DFT results

compound, case, method, remark, result
CO₂* dissociation to CO* + O* at the (101̄5) surface of ruthenium, -, optB88-vdW//rev-vdW-DF2, not checked against measurements, reaction energy for separately adsorbed reactants and products -0.97 eV
bare Mo(110), "reaction ZnEt2 → ZnC2H5* + C2H5* (ZnEt2 = diethylzinc), 1.12 nm² cell", r²SCAN+rVV10, not checked against measurements, E(adsorbed products) − E(separated reactants) -2.76 eV